Simulation summary

PBEsol (partly with r²SCAN force constants) + T-matrix and Boltzmann transport run on 3C-silicon carbide in F-43m, no. 216, Ni_i defect, charge state 0, 1×10²⁰ defects per cm³ (remark: the same calculation in r2SCAN missed its lab check; may not be converged in the phonon mesh) finished: lattice thermal conductivity at 200 K = 304 W/(m K), lattice thermal conductivity at 400 K = 168 W/(m K), lattice thermal conductivity at 600 K = 118 W/(m K)